Simulation summary

Task: estimate the SevenNet-l3i5 (machine-learned potential) result for CoRu (11$\bar{2}$0) (R$\bar{3}$m, no. 166) (7.7 Å thick film).
Answer: surface energy per unit area 2.56 J m-2

Task: estimate the DFT-r2SCAN result for vanadium diantimonide (101) (I4/mcm, no. 140) (10.5 Å thick film) (remark: doubtful: it includes the strain energy of another functional's geometry).
Answer: surface energy per unit area 0.69 J m-2

Q: What does DFT-r2SCAN give for the (110) surface of AlN (F-43m) (18.5 Å film) (remark: doubtful: it includes the strain energy of another functional's geometry)?
A: The surface energy per unit area is 2.56 J m-2.

Task: estimate the MEAM (force field) result for titanium(III) nitride (110) (13.5 Å thick film).
Answer: surface energy per unit area 2.62 J m-2

Task: estimate the LAK result for Pb$_{6}$S$_{5}$Se (10$\bar{1}$0) (P$\bar{3}$m1, no. 164) (3.7 Å thick film) (remark: doubtful: it includes the strain energy of another functional's geometry).
Answer: surface energy per unit area 0.44 J m-2

Q: What does LDA (VWN) give for nickel disilicide (111) (Fm$\bar{3}$m, no. 225) (6.3 Å thick film) (remark: doubtful: it includes the strain energy of another functional's geometry)?
A: The surface energy per unit area is 1.31 J m-2.

Task: estimate the DFT-PBEsol result for Nb$_{2}$W$_{3}$ (010) (Fmmm, no. 69) (6.8 Å thick film).
Answer: surface energy per unit area 3.23 J m-2

Q: What does DFT-r2SCAN give for tetragonal magnesium difluoride (110) (13.1 Å thick film) (remark: doubtful: it includes the strain energy of another functional's geometry)?
A: The surface energy per unit area is 0.79 J m-2.